Calculated properties

Pb₂Sn₂SeTe₃ (R3m) by optB88-vdW (remark: doubtful: it includes the strain energy of another functional's geometry) → formation energy -0.40 eV atom⁻¹
LuAcNa₂Te₄ (P2/m) by r²SCAN+SOC → formation energy -1.55 eV atom⁻¹